Simulation summary

WC predicts that BiLi4K2Sb (No. 25) (uniaxial ε_[001] = -2.25%, ε⊥ = 0) has a calculated direct band gap of 0.638 eV. MS0 gives RbCu3SSe (P3m1) a calculated direct band gap of 1.679 eV.